First-principles data

LaPd$_{5}$ in P6/mmm, at the r2SCAN equilibrium geometry; r2SCAN + spin-orbit coupling + Boltzmann transport with a constant mean free path (remark: the same calculation in r2SCAN missed its lab check); Hall carrier density at 295 K from the absolute value of the average Hall coefficient 2.39 ×10²² cm⁻³; μ$_{Hall}$/ℓ (T = 295 K, MFP ℓ in nm) 2.15 cm²/Vs
La$_{2}$Ni$_{2}$I in P-6m2, at the r2SCAN equilibrium geometry; HSE06 + Boltzmann transport with a constant mean free path (remark: the same calculation in r2SCAN missed its lab check; without dispersion, so weakly bound layers or chains may lie too far apart; the mean Hall coefficient's sign depends on the scattering that is assumed; so anisotropic that a polycrystal's value can lie far from the mean); Hall carrier density at 295 K from the absolute value of the average Hall coefficient 5.92 ×10²² cm⁻³; μ$_{Hall}$/ℓ (T = 295 K, MFP ℓ in nm) 0.426 cm²/Vs
Nb$_{7}$P$_{4}$ in C2/m, relaxed using the r2SCAN functional, b the shortest axis and a the longest; HSE06 + Boltzmann transport with a constant mean free path (remark: the same calculation in r2SCAN missed its lab check); Hall carrier density at 295 K from the absolute value of the average Hall coefficient 2.13 ×10²² cm⁻³; μ$_{Hall}$/ℓ (T = 295 K, MFP ℓ in nm) 1.33 cm²/Vs
LiCu$_{2}$Ge in Fm-3m, at the r2SCAN equilibrium geometry; HSE06 + Boltzmann transport with a constant mean free path (remark: the same calculation in r2SCAN missed its lab check); Hall carrier density at 295 K from the absolute value of the average Hall coefficient 3.83 ×10²² cm⁻³; μ$_{Hall}$/ℓ (T = 295 K, MFP ℓ in nm) 1.73 cm²/Vs
Y$_{3}$Ru in Pnma, relaxed using the r2SCAN functional, c the shortest axis and b the longest; PBEsol + Boltzmann transport with a constant mean free path (remark: the same calculation in r2SCAN missed its lab check); Hall carrier density at 295 K from the absolute value of the average Hall coefficient 1.95 ×10²² cm⁻³; μ$_{Hall}$/ℓ (T = 295 K, MFP ℓ in nm) 0.908 cm²/Vs
LuRu in Pm-3m, r2SCAN structure; r2SCAN + spin-orbit coupling + Boltzmann transport with a constant mean free path (remark: the same calculation in r2SCAN missed its lab check); Hall carrier density at 295 K from the absolute value of the average Hall coefficient 5.89 ×10²² cm⁻³; μ$_{Hall}$/ℓ (T = 295 K, MFP ℓ in nm) 1.51 cm²/Vs
HfRh in Pm-3m, at the r2SCAN equilibrium geometry; r2SCAN + Boltzmann transport with a constant mean free path (remark: this method missed its lab check; the lattice has imaginary phonons at 295 K in one or more functionals); Hall carrier density at 295 K from the absolute value of the average Hall coefficient 7.63 ×10²² cm⁻³; μ$_{Hall}$/ℓ (T = 295 K, MFP ℓ in nm) 1.32 cm²/Vs
K$_{2}$SrIn$_{7}$ in Cmcm, r2SCAN-relaxed structure, a < b < c; LAK + Boltzmann transport with a constant mean free path (remark: the same calculation in r2SCAN missed its lab check); Hall carrier density at 295 K from the absolute value of the average Hall coefficient 0.995 ×10²² cm⁻³; μ$_{Hall}$/ℓ (T = 295 K, MFP ℓ in nm) 1.45 cm²/Vs
L12 ScGa$_{3}$, at the r2SCAN equilibrium geometry; PBEsol + Boltzmann transport with a constant mean free path (remark: the same calculation in r2SCAN missed its lab check); Hall carrier density at 295 K from the absolute value of the average Hall coefficient 4.89 ×10²² cm⁻³; μ$_{Hall}$/ℓ (T = 295 K, MFP ℓ in nm) 1.41 cm²/Vs
ScPdGe in P-62m, r2SCAN structure; LAK + Boltzmann transport with a constant mean free path (remark: the same calculation in r2SCAN missed its lab check); Hall carrier density at 295 K from the absolute value of the average Hall coefficient 15.7 ×10²² cm⁻³; μ$_{Hall}$/ℓ (T = 295 K, MFP ℓ in nm) 0.275 cm²/Vs
Lu$_{4}$Ni$_{13}$C$_{4}$ in Cmmm, relaxed using the r2SCAN functional, c the shortest axis and b the longest; HSE06 + Boltzmann transport with a constant mean free path (remark: the same calculation in r2SCAN missed its lab check); Hall carrier density at 295 K from the absolute value of the average Hall coefficient 11.4 ×10²² cm⁻³; μ$_{Hall}$/ℓ (T = 295 K, MFP ℓ in nm) 0.201 cm²/Vs
Ca$_{3}$Ir$_{4}$Ge$_{4}$ in I-43m, at the r2SCAN equilibrium geometry; HSE06 + Boltzmann transport with a constant mean free path (remark: the same calculation in r2SCAN missed its lab check); Hall carrier density at 295 K from the absolute value of the average Hall coefficient 2.56 ×10²² cm⁻³; μ$_{Hall}$/ℓ (T = 295 K, MFP ℓ in nm) 0.871 cm²/Vs